Simulation summary

## monoclinic niobium(IV) oxide (C2/m)
LDA (VWN) results
remark: doubtful: it includes the strain energy of another functional's geometry
total-energy difference E − E_I41/a: 54.20 meV/atom